DFT results

We ran r2SCAN meta-GGA on an O vacancy near the interface of monoclinic ZrO$_2$(001) on amorphous SiO$_2$ (depth 0.5 Å in m-ZrO$_2$ (from interface 2), site coordinated by 1 Si and 2 Zr) (remark: one site in one model; a metastable level in HSE06; the same calculation in HSE06 missed its lab check) and found that its thermodynamic transition level ε(+1/0) referenced to the valence band maximum of monoclinic ZrO$_2$ is 2.76 eV.